Simulation summary

1. Mg2SnGeO6 in R3: DFT (LDA) (remark: doubtful: it includes the strain energy of another functional's geometry) formation energy per atom -2.46 eV/atom
2. InAl3As2P2 in P3m1: rMS-RPBEl formation energy per atom -0.47 eV/atom
3. Mo2 V1 Zr2 in R-3m, No. 166: BLYP formation energy per atom 0.05 eV/atom
4. As1 Cs1 N2 in Fd-3m, No. 227: DFT (r2SCAN) formation energy per atom 0.20 eV/atom